Calculated properties

ordered Hf0.25Zr1.75N2O (space group Imm2, no. 44)
functional: HSE06
mean distance from Zr to its 5 nearest neighbours: 2.113 Å

ordered Hf0.25Zr0.75TiGe (space group Amm2, no. 38)
functional: r2SCAN
mean distance from Zr to its 5 nearest neighbours: 2.795 Å

HfZr5C3O2 (space group Cm, no. 8)
functional: r2SCAN
mean distance from Zr to its 5 nearest neighbours: 2.317 Å
mean distance from Hf to its 5 nearest neighbours: 2.274 Å